| Compound | System | Functional | Remark | Result |
|---|---|---|---|---|
| CH3Br(ads) → CH3(ads) + Br(ads) on the Mo(321) surface | - | rev-vdW-DF2 | not checked against measurements | reaction energy E_rxn, non-interacting separate adsorbates -2.64 eV |
| clean (10-10) facet of GaN | etch step (*N)2(*NCl)GaCl → the surface without it + GaCl(g) (GaCl leaving; once the site has reacted with 1 Cl2), 0.99 nm² cell | r²SCAN+rVV10 | not checked against measurements | ΔE for the reaction giving separated products 6.48 eV |
| reaction Ta((CH3)3CNH)(NH3)* → Ta((CH3)3CNH2)(NH2)* on N-terminated ε-TaN(10-11) | - | optB88-vdW//rev-vdW-DF2 | this method puts whole depositions too far uphill | reaction energy E_rxn, non-interacting separate adsorbates -0.07 eV |
| amorphous Si3N4 with 4.3 NH2 and 4.3 NH per nm² | reaction N-H* + SiMe3Cl → N-SiMe3* + HCl (SiMe3Cl = chlorotrimethylsilane), 1.16 nm² cell | r²SCAN+rVV10 | not checked against measurements; its edge-sharing tetrahedra may be unusually reactive; one patch of a glass that a learned potential made; the slab has a lower form | E(separated products) − E(separated reactants) 0.16 eV |
| the reaction CH3C(CH)OH* → CH3C(CH)O* + H* on Ir(211) | - | optB88-vdW//rev-vdW-DF2 | not checked against measurements | reaction energy E_rxn, non-interacting separate adsorbates -0.60 eV |
| amorphous SiO2 surface bearing 4.1 OH groups per nm² | reaction O-H* + Ru(EtCp)2 → O-Ru(EtCp)* + EtCpH (Ru(EtCp)2 = bis(ethylcyclopentadienyl)ruthenium) at a full inhibitor layer of butyltrihydroxysilane (bound by Si(nBu)(OH)3 + H* → SiC4H11O2* + H2O; 2.8 per nm²), less one molecule per cell,, 1.45 nm² cell | HSE06-D3(BJ)//r²SCAN+rVV10 | not checked against measurements; one patch of a glass that a learned potential made; the separated products may be too high; the slab has a lower form | E(separated products) − E(separated reactants) 1.42 eV |
| the reaction CH2CH* → CH2C* + H* on Al-terminated RuAl(100) | - | optB88-vdW//rev-vdW-DF2 | not checked against measurements | reaction energy E_rxn, non-interacting separate adsorbates 0.76 eV |
| otherwise H-terminated Si(001)-(2×1) | reaction Br* + H* → HBr(g) (recombinative desorption) at the two atoms of one dimer (Si-Br and Ge-H), 2.36 nm² cell | ωB97M-V//r²SCAN+rVV10 | not checked against measurements | overall reaction energy, products separated 2.88 eV |